Computed values

HSE06 hybrid DFT run on wurtzite GaN with Li on 12.5% of the cation sites and Nb on 12.5% of the cation sites, stress-free, one quasi-random Ga36Li6Nb6N48 cell (remark: the same calculation in r2SCAN+rVV10 missed its lab check) finished: εxx^∞ (x ⊥ c) = 5.65, electronic dielectric constant along [0001] = 5.90